Computed values

According to RPBE+D3, a substitutional In impurity at the Pb site in PbGaAu$_2$Li$_4$ (space group R3m) (1 in 4) (remark: doubtful: it includes the strain energy of another functional's geometry) has a substitution energy of -0.5 eV. At the GLLB-SC level, a freestanding sheet of PAsO$_4$ (space group Pnma) (1 layer) (remark: doubtful) shows an electron effective mass m* of 2.10 m₀. According to GGA-PBEsol, a substitutional Ti impurity at the Ta site in Co$_4$NbTa (space group F$\bar{4}$3m) (1 in 4) has a density of electronic states g(E) within roughly 0.4 eV on either side of the Fermi level of 1.449 states/eV per atom and a spin polarization P close to the Fermi level of -6.17 %. According to r²SCAN, SnAlSr (space group P6$_3$/mmc) has a density of electronic states g(E) within roughly 0.4 eV on either side of the Fermi level of 0.209 states/eV per atom. At the GGA-PBEsol level, a neutral Ga-site vacancy in AlGaN$_2$ (space group P3m1) (36-atom cell) (remark: doubtful: the moment doesn't fit the electron count, so bands are partly filled on this k-mesh) shows a computed maximum gap around the Fermi energy of 2.209 eV and a computed energy separation between the highest filled and lowest empty states of 0.000 eV. At the DFT-LDA level, a sheet of MnBi2Te4 (space group R-3m) (2 layers) shows a valence band maximum below the vacuum level of 4.8 eV. At the LAK level, SnGe$_2$O$_6$ (001) (space group C2/c) (8.0 Å film) shows a valence band maximum below the vacuum level of 7.4 eV. According to PBE+SOC, Cu$_4$Br$_3$Cl (space group P$\bar{4}$3m) has a ΔH$_f$ of -0.3 eV atom⁻¹.